{"compound": "Cu3As (tricopper arsenide)", "space_group": "I4/mmm, no. 139", "method": "DFT (r2SCAN)", "calculated E_gap [eV]": 0.0}
{"compound": "Ca12CuMg5Ir6O36", "space_group": "P-1, no. 2", "method": "hybrid DFT (HSE06)", "calculated E_gap [eV]": 1.5}
{"compound": "CuBe4AlO6", "space_group": "P63/mmc", "method": "DFT-PBEsol", "calculated E_gap [eV]": 2.4}
{"compound": "Ca2ThO3", "space_group": "P63/mmc", "method": "hybrid DFT (HSE06)", "calculated E_gap [eV]": 0.0}
{"compound": "(H3O)8NiSn3Cl24·32H2O", "space_group": "P-1, no. 2", "method": "hybrid DFT (HSE06)", "calculated E_gap [eV]": 2.3}
{"compound": "HfNb3Ge4Sb3Te", "space_group": "P4mm, no. 99", "method": "DFT-PBEsol", "calculated E_gap [eV]": 0.0}
{"compound": "NaBaHfSbO6", "space_group": "P4_2/mmc, no. 131", "method": "hybrid DFT (HSE06)", "calculated E_gap [eV]": 5.4}
{"compound": "SnSiF6", "space_group": "C2/c, no. 15", "method": "r2SCAN+rVV10", "calculated E_gap [eV]": 5.4}